Simulation summary

r2SCAN gives Ga₅PdBa₂ (space group Cmcm) an interband ε2 (0.5 eV) of 77, an interband ε2 (0.75 eV) of 52, an interband ε2 (1 eV) of 42, an interband ε2 (1.25 eV) of 32, an interband ε2 (1.5 eV) of 24 and an interband ε2 (2 eV) of 19.